| Crystal | Symmetry | System | Theory | Remark | Result |
|---|---|---|---|---|---|
| Ti<sub>3</sub>PtSi<sub>4</sub> | Pm | - | DFT (PBE) | - | density of states within about 0.2 eV of the Fermi level 0.618 states/eV per atom |
| cubic Laves phase YRh<sub>2</sub> | - | biaxial ε<sub>∥</sub> = -2.25%, (001) plane | PW91 | doubtful: the k-mesh, or the interpolation on it, may be too coarse | density of states within about 0.2 eV of the Fermi level 0.548 states/eV per atom |
| MnPd<sub>2</sub>Li | Fm-3m | constrained to the MnPd<sub>2</sub>Sb lattice | DFT (PBEsol) | - | density of states within about 0.2 eV of the Fermi level 0.300 states/eV per atom; spin polarisation near the Fermi level -10.49 %; largest spin moment on one atom 4.067 μB |
| Pt2Si3C3Sn2 | R3m | - | r2SCAN meta-GGA | - | density of states within about 0.2 eV of the Fermi level 0.196 states/eV per atom |
| Sn<sub>5</sub>SSe<sub>2</sub>Te<sub>2</sub> | Imm2 | constrained to the Ge<sub>5</sub>SSe<sub>2</sub>Te<sub>2</sub> lattice | DFT (PBEsol) | - | density of states within about 0.2 eV of the Fermi level 0.149 states/eV per atom |
| TaMoS<sub>2</sub>Se<sub>2</sub> | P-6m2 | - | RPBE | - | density of states within about 0.2 eV of the Fermi level 0.439 states/eV per atom |
| AgInCuSn | Pm | +2.4% biaxial strain in the (001) plane, other dimensions held | DFT (PBEsol) | - | density of states within about 0.2 eV of the Fermi level 0.357 states/eV per atom |
| BaSbBr | Fmmm | - | r2SCAN meta-GGA | - | density of states within about 0.2 eV of the Fermi level 0.644 states/eV per atom |
| TiNb | R-3m | - | DFT-LDA | - | density of states within about 0.2 eV of the Fermi level 1.606 states/eV per atom; mean Fermi velocity 4.047 10⁵ m/s |
| CSi<sub>7</sub> | R3m | - | DFT (PBE) | - | density of states within about 0.2 eV of the Fermi level 0.064 states/eV per atom |
| ZrSiSe<sub>4</sub> | P-4m2 | under an applied pressure of 4 GPa | DFT (PBE) | - | density of states within about 0.2 eV of the Fermi level 0.185 states/eV per atom |
| AgGaSSe | - | two-dimensional (2D) nanosheet | DFT (PBEsol) | - | density of states within about 0.2 eV of the Fermi level 0.681 states/eV per atom |
| beta-Sn | I4<sub>1</sub>/amd | under biaxial strain of +3% in the (001) plane, other dimensions fixed | DFT (PBEsol) | - | density of states within about 0.2 eV of the Fermi level 0.502 states/eV per atom; mean Fermi velocity 12.49 10⁵ m/s; energy relative to the unstrained cell 17.24 meV/atom; mean in-plane stress, positive in tension 3.416 GPa |
| HfTiN<sub>2</sub> | P4/mmm | biaxial ε<sub>∥</sub> = +1%, (100) plane | DFT (PBEsol) | - | density of states within about 0.2 eV of the Fermi level 0.401 states/eV per atom; mean Fermi velocity 7.502 10⁵ m/s; energy relative to the unstrained cell 3.814 meV/atom; mean in-plane stress, positive in tension 5.780 GPa |
| ZrGa2-type TiAl<sub>2</sub> | - | uniaxial ε_[010] = +2%, ε<sub>⊥</sub> = 0 | DFT-LDA | - | density of states within about 0.2 eV of the Fermi level 0.443 states/eV per atom; energy relative to the unstrained cell 3.915 meV/atom; uniaxial stress, positive in tension 4.360 GPa |
| SnPbGe<sub>2</sub> | P-4m2 | - | DFT (PBEsol) | doubtful | density of states within about 0.2 eV of the Fermi level 0.106 states/eV per atom |
| Ag<sub>3</sub>Ni<sub>3</sub>Sn<sub>2</sub> | Pm | - | DFT (PBEsol) | - | density of states within about 0.2 eV of the Fermi level 0.513 states/eV per atom |
| W<sub>2</sub>MoSi<sub>6</sub> | C2/m | biaxial ε<sub>∥</sub> = -3%, (001) plane | DFT (PBEsol) | - | density of states within about 0.2 eV of the Fermi level 0.098 states/eV per atom |
| CaLi<sub>2</sub> | I4/mmm | - | DFT (PBE) | - | density of states within about 0.2 eV of the Fermi level 0.791 states/eV per atom |
| ReMoTe<sub>4</sub> | - | two-dimensional (2D) nanosheet | r2SCAN meta-GGA | - | density of states within about 0.2 eV of the Fermi level 0.340 states/eV per atom |
| Ga<sub>2</sub>AlNAs<sub>2</sub> | P3m1 | biaxial ε<sub>∥</sub> = +0.75%, (0001) plane | DFT (PBE) | - | density of states within about 0.2 eV of the Fermi level 0.102 states/eV per atom; energy relative to the unstrained cell 0.802 meV/atom; mean in-plane stress, positive in tension 1.098 GPa |
| ThSbTe | P4/nmm | +1% biaxial strain in the (100) plane | r2SCAN meta-GGA | doubtful | density of states within about 0.2 eV of the Fermi level 0.448 states/eV per atom |
| TaMoN2 | P4/mmm | - | DFT (PBEsol) | doubtful | density of states within about 0.2 eV of the Fermi level 0.558 states/eV per atom; mean Fermi velocity 6.068 10⁵ m/s |
| Fe<sub>2</sub>Ni | Fd-3m | - | PW91 | - | density of states within about 0.2 eV of the Fermi level 0.827 states/eV per atom; spin polarisation near the Fermi level -24.56 %; largest spin moment on one atom 2.214 μB; energy relative to the I4/mmm structure 210.5 meV/atom |
| MnCoNi | P3m1 | +3% biaxial strain in the (0001) plane, other dimensions held | DFT-LDA | - | density of states within about 0.2 eV of the Fermi level 1.838 states/eV per atom; mean Fermi velocity 2.309 10⁵ m/s; largest spin moment on one atom 0.002 μB |
| Ni<sub>3</sub>Sn<sub>2</sub>Bi<sub>2</sub> | Cm | +2% uniaxial deformation along [100] | r2SCAN meta-GGA | - | density of states within about 0.2 eV of the Fermi level 0.494 states/eV per atom |
| FeCoB2 | Pmn21 | -0.75% biaxial strain in the (010) plane | DFT (PBEsol) | - | density of states within about 0.2 eV of the Fermi level 0.615 states/eV per atom; spin polarisation near the Fermi level -66.27 %; largest spin moment on one atom 1.126 μB; energy relative to the unstrained cell 1.164 meV/atom; mean in-plane stress, positive in tension -3.373 GPa |
| TaVC<sub>2</sub> | P4/mmm | - | DFT (PBEsol) | - | density of states within about 0.2 eV of the Fermi level 0.496 states/eV per atom; mean Fermi velocity 5.278 10⁵ m/s |
| Ag<sub>2</sub>PtH<sub>4</sub> | I4/mmm | - | r2SCAN meta-GGA | - | density of states within about 0.2 eV of the Fermi level 0.022 states/eV per atom |
| TiSe<sub>2</sub> | - | two-dimensional (2D) nanosheet | rev-vdW-DF2 | - | density of states within about 0.2 eV of the Fermi level 0.299 states/eV per atom |
| VSnAs<sub>2</sub>Cl<sub>2</sub> | P2/m | under an applied pressure of 1.5 GPa | rVV10 | - | density of states within about 0.2 eV of the Fermi level 0.546 states/eV per atom; spin polarisation near the Fermi level 39.90 %; largest spin moment on one atom 0.774 μB |
| InBNSb | P3m1 | - | r²SCAN+SOC | - | density of states within about 0.2 eV of the Fermi level 0.111 states/eV per atom |